Calculated properties

[collision-limit rate theory on CCSD(T)//ωB97X-D3(BJ)] gas-phase proton-transfer reaction RhCl3 + CH3OH → Rh(CH3O)Cl2 + HCl (remark: the same calculation in ωB97M-V missed its lab check on rates; no saddle was found, and the real rate may be far lower; a ground state's spin is unsure): log10 of an upper bound on the rate constant in cm³ molecule⁻¹ s⁻¹ (100 °C, high-pressure limit) = -11.0, log10 of an upper bound on the rate constant in cm³ molecule⁻¹ s⁻¹ (200 °C, high-pressure limit) = -10.8, log10 of an upper bound on the rate constant in cm³ molecule⁻¹ s⁻¹ (300 °C, high-pressure limit) = -10.7, log10 of an upper bound on the rate constant in cm³ molecule⁻¹ s⁻¹ (400 °C, high-pressure limit) = -10.5
[PBEsol ΔSCF on r2SCAN+rVV10 geometries] clean RuAl(110), surface Ru atom (bonded to 6 Al and 4 Ru, and to 2 C of the adsorbate; 0.1 Å above the adsorbate-free surface's top heavy atom; one of 2 alike) beside intact adsorbed HfCp(NMe2)3, θ = 1.00 nm⁻² (remark: its lab check passed, but had no case like this; partly dissociated, with a bond stretched by over 18%; its calibration, in a metal, may not carry over; at best metastable, as a reacted form is lower): core-level Ru 3d5/2 binding energy (from the Fermi level, calibrated to one measured line) = 278.91 eV